DFT results

r²SCAN+U predicts that Na₂Ni(CO₃)(PO₄) in P1, #1 has a spin polarisation of current of 100 %.
r²SCAN gives Cs₃Li₂F₆ in I4/mmm, #139 a spin polarisation of current of -100 %.